DFT results

## CaNi5Si3 (space group Cmcm)
a learned potential, which relaxed it where DFT didn't results
volume, as a learned potential alone relaxes it: 13.63 Å³ per atom
formation energy, as a learned potential alone relaxes it: -0.567 eV per atom
energy above rivals, as a learned potential alone relaxes it: 2 meV per atom

## GaSrLiN$_{2}$ (space group P3m1)
a learned potential, which relaxed it where DFT didn't results
volume, as a learned potential alone relaxes it: 12.69 Å³ per atom
formation energy, as a learned potential alone relaxes it: -0.647 eV per atom
energy above rivals, as a learned potential alone relaxes it: 90 meV per atom

## Zr$_{3}$CrO$_{9}$ (space group P$\bar{3}$)
a learned potential, which relaxed it where DFT didn't results
volume, as a learned potential alone relaxes it: 14.10 Å³ per atom
formation energy, as a learned potential alone relaxes it: -3.063 eV per atom
energy above rivals, as a learned potential alone relaxes it: 38 meV per atom

## Zr$_{3}$SO$_{9}$ (space group R$\bar{3}$)
a learned potential, which relaxed it where DFT didn't results
volume, as a learned potential alone relaxes it: 13.60 Å³ per atom
formation energy, as a learned potential alone relaxes it: -2.996 eV per atom
energy above rivals, as a learned potential alone relaxes it: 108 meV per atom

## BeCoB (space group Fdd2)
a learned potential, which relaxed it where DFT didn't results
volume, as a learned potential alone relaxes it: 7.49 Å³ per atom
formation energy, as a learned potential alone relaxes it: -0.190 eV per atom
energy above rivals, as a learned potential alone relaxes it: 95 meV per atom

## NbTiAgS$_{4}$ (space group Imma)
a learned potential, which relaxed it where DFT didn't results
volume, as a learned potential alone relaxes it: 19.47 Å³ per atom
formation energy, as a learned potential alone relaxes it: -0.999 eV per atom
energy above rivals, as a learned potential alone relaxes it: 120 meV per atom

## NiMoO4 (space group I41md)
a learned potential, which relaxed it where DFT didn't results
volume, as a learned potential alone relaxes it: 10.63 Å³ per atom
formation energy, as a learned potential alone relaxes it: -1.710 eV per atom
energy above rivals, as a learned potential alone relaxes it: 82 meV per atom

## calcium metaborate (space group C222)
the learned potential PET-MAD, at its own relaxed structure and not DFT's results
volume, as a learned potential alone relaxes it: 8.79 Å³ per atom
formation energy, as a learned potential alone relaxes it: -2.735 eV per atom
energy above rivals, as a learned potential alone relaxes it: 206 meV per atom